{"formula": "Si(111), with one CH3 on each top Si atom", "case": "recoil ejection of CH3 from the surface, CH₃ launched as a whole along the outward normal, its C having 1 bond to surface Si and lying 0.40 Å below the outermost atom, 1.15 nm² surface cell, T = 0 K", "xc": "r2SCAN molecular dynamics", "remark": "this method missed its lab check on differences between elements' cohesive energies; the threshold for a recoil of one of its atoms alone could be quite different", "critical recoil energy [eV]": 3.59, "threshold recoil energy as a multiple of the removal energy without relaxation": 1.04}
{"formula": "initially bare Cu(111), then modified (added F: 4.6 per nm²)", "case": "recoil ejection of CuF from the surface, kick along the outward normal to the group CuF as a whole with ligands that it shared with its neighbours, which has 9 Cu-Cu and 2 F-Cu bonds to the surface and whose Cu lies 1.45 Å below the highest atom, 0.66 nm² cell at 0 K", "xc": "r2SCAN molecular dynamics", "remark": "this method missed its lab check on differences between elements' cohesive energies; may be off, as the trajectory didn't conserve energy well; the threshold for a recoil of one of its atoms alone could be quite different", "critical recoil energy [eV]": 5.11, "threshold recoil energy as a multiple of the removal energy without relaxation": 0.98}
{"formula": "amorphous SiO2 with 1.4 free OH per nm²", "case": "recoil ejection of OH from the surface, kick along the outward normal to the group OH as a whole, which has 1 O-Si bond to the surface and whose O lies 0.11 Å below the highest atom, 1.45 nm² cell at 0 K", "xc": "r2SCAN molecular dynamics", "remark": "not checked against measurements; a learned potential made the glass; the threshold for a recoil of one of its atoms alone could be quite different", "critical recoil energy [eV]": 7.83, "threshold recoil energy as a multiple of the removal energy without relaxation": 1.34}